First-principles data

compound; functional; remark; interlayer mass-transport rate per path, exchange mechanism, downward, at 25 °C [s⁻¹]; interlayer mass-transport rate per path, exchange mechanism, downward, at 100 °C [s⁻¹]; interlayer mass-transport rate per path, exchange mechanism, downward, at 250 °C [s⁻¹]; interlayer mass-transport rate per path, exchange mechanism, downward, at 400 °C [s⁻¹]
single zirconium adatom at an A-type step, with its square microfacet, on Ir(111); transition-state theory on RPBE with r2SCAN+rVV10's prefactor; "the same calculation in r2SCAN+rVV10 missed its lab check on barriers; the prefactor is assumed, and may be tenfold off"; 2.9; 730; 400000; 1.3e+07
single Au atom adsorbed at a close-packed step of Ag(100); transition-state theory on RPBE with r2SCAN+rVV10's prefactor; "the same calculation in r2SCAN+rVV10 missed its lab check on barriers; the prefactor is assumed, and may be tenfold off"; 24000; 930000; 6.1e+07; 6.1e+08